Calculated properties

When the reaction NH3(g) → N(surface) + 3/2 H2(g) on initially bare Al(111), after adsorbing 14.5 N per nm² (0.83 nm² cell) is calculated with r2SCAN+rVV10 (remark: this method missed its lab check; a rebuilt layer, which a real surface needn't reach), the ΔEr averaged over coverage from 0 to this value is -1.23 eV.
We ran r2SCAN+rVV10 on the reaction H(surface) + 1/2 Br2(g) → Br(surface) + 1/2 H2(g) on Si(111) with top-site H termination (one H per top Si atom) and 2.6 Br per nm² substituted for H (1.15 nm² cell) (remark: this method missed its lab check on metals) and found that its ΔEr averaged over coverage from 0 to this value is -1.48 eV.
When the reaction OH(surface) + HF(g) → F(surface) + H2O(g) on Si0.5Ge0.5(100), with OH on each dimer's Si and H on its Ge, on alternate sides of the row, after replacing 3.3 OH per nm² by F (1.23 nm² cell) is calculated with RPBE//r2SCAN+rVV10 (remark: r2SCAN+rVV10 missed its lab check on metals; one random arrangement of the alloy), the ΔEr averaged over coverage from 0 to this value is -0.44 eV and the average ΔE of reaction over the coverage range from 2.4 per nm² to the present coverage is -0.42 eV.
We ran r2SCAN+rVV10 on the reaction 1/2 S2(g) → S(surface) on S-covered Cu(110) at a coverage of 1.4 S atoms/nm², starting from the clean surface (0.72 nm² cell) (remark: this method missed its lab check) and found that its ΔEr averaged over coverage from 0 to this value is -2.78 eV.
When the reaction N(surface) + 3 HF(g) → 3 F(surface) + NH3(g) on rearranged form of bare β-Si3N4(0001), after replacing 0.7 N per nm² by 3 F each (1.50 nm² cell) is calculated with r2SCAN+rVV10 (remark: not checked against measurements; a rebuilt layer, which a real surface needn't reach; its edge-sharing tetrahedra may be unusually reactive), the ΔEr averaged over coverage from 0 to this value is -8.34 eV.
When the reaction HF(g) → F(surface) + 1/2 H2(g) on F/TiN(100) with 1.4 F atoms nm⁻² adsorbed on the originally clean surface (0.71 nm² cell) is calculated with r2SCAN+rVV10 (remark: not checked against measurements), the ΔEr averaged over coverage from 0 to this value is -1.85 eV.
When the reaction NH2(surface) + 1/2 Cl2(g) → Cl(surface) + 1/2 N2(g) + H2(g) on AlN(10-10), with one NH2 on each top Al and one H on each top N, after replacing 2.2 NH2 per nm² by Cl (0.93 nm² cell) is calculated with rev-vdW-DF2//r2SCAN+rVV10 (remark: not checked against measurements), the ΔEr averaged over coverage from 0 to this value is -1.00 eV.
We ran (RPA+rSE)@PBEsol//r2SCAN+rVV10 on the reaction OH(surface) + HF(g) → F(surface) + H2O(g) on rearranged form of amorphous SiO2 with OH, after replacing 2.8 OH per nm² by F (1.45 nm² cell) (remark: not checked against measurements; one patch of a glass that a learned potential made) and found that its ΔEr averaged over coverage from 0 to this value is -0.37 eV.
When the reaction HF(g) → HF(surface, split or whole) on rearranged fluorinated (10-10)-oriented wurtzite ZnO surface with F, after adsorption of 0.7 × 10¹⁴ HF molecules/cm² (1.34 nm² cell) is calculated with HSE06//r2SCAN+rVV10 (remark: not checked against measurements; a rebuilt layer, which a real surface needn't reach), the ΔEr averaged over coverage from 0 to this value is -1.11 eV.
When the reaction OH(surface) + 1/2 Cl2(g) → Cl(surface) + 1/2 O2(g) + 1/2 H2(g) on amorphous HfO2 with 6.7 OH per nm², after replacing 0.8 OH per nm² by Cl (1.20 nm² cell) is calculated with HSE06//r2SCAN+rVV10 (remark: not checked against measurements; one patch of a glass that a learned potential made), the ΔEr averaged over coverage from 0 to this value is 0.92 eV.
When the reaction 1/2 Br2(g) → Br(surface) on initially bare Ge(100), with buckled dimers (p(2×2)), after adsorbing 3.1 Br per nm² (1.28 nm² cell) is calculated with RPBE//r2SCAN+rVV10 (remark: r2SCAN+rVV10 missed its lab check on metals), the ΔEr averaged over coverage from 0 to this value is -1.52 eV and the average ΔE of reaction over the coverage range from 1.6 per nm² to the present coverage is -1.49 eV.
When the reaction H2S(g) → S(surface) + H2(g) on initially bare RuAl(110), after adsorbing 4.0 S per nm² (1.00 nm² cell) is calculated with RPBE//r2SCAN+rVV10 (remark: r2SCAN+rVV10 missed its lab check; r2SCAN+rVV10's magnetism here may be an artefact), the ΔEr averaged over coverage from 0 to this value is -1.74 eV.